Simulation summary

thortveitite-type indium digermanate, substitutional Li impurity at the Ge site, substituted fraction x = 1/6; MS-B86bl (remark: doubtful: it includes the strain energy of another functional's geometry); energy of substitution: 5.80 eV
CuBC4N4 (copper(I) tetracyanoborate) in P-43m, substitutional Re impurity at the Cu site, substituted fraction x = 1/4; DFT-LDA (remark: doubtful: it includes the strain energy of another functional's geometry); energy of substitution: 3.21 eV
Sr2Au3Al4Sb in P-4m2, Zn substituting for Au (4-fold site), 1 in 12; PET-MAD-S 1.6 (machine-learned potential); energy of substitution: 0.70 eV
ordered GaTe0.25S0.75 in Cm, substitutional I impurity at the S site (site 1 of 3), substituted fraction x = 1/12; r²SCAN+D4; energy of substitution: 2.10 eV
Mg3Y2Si3N8 in Pm, substitutional Sn impurity at the Si site (site 2 of 2), substituted fraction x = 1/6; GGA-PBEsol; energy of substitution: 3.63 eV
ferroelectric lithium metatantalate, substitutional Na impurity at the Li site, substituted fraction x = 1/8; r²SCAN; energy of substitution: 0.68 eV
zinc-blende GaAs in F-43m, Te substituting for Ga, 1 in 27; SevenNet-l3i5+D3(BJ) (machine-learned potential); energy of substitution: 1.94 eV
Cu2CdGeTe4 in I-42m, Ni substituting for Cd, 1 in 4; MACE-MPA-0 (machine-learned potential); energy of substitution: 0.95 eV